compound  symmetry  functional  bulk modulus [GPa]
monoclinic AuMn₆As₇O₂₄  P2₁/m  r2SCAN+U  79
Gd3AlO  P4/mbm  r2SCAN  79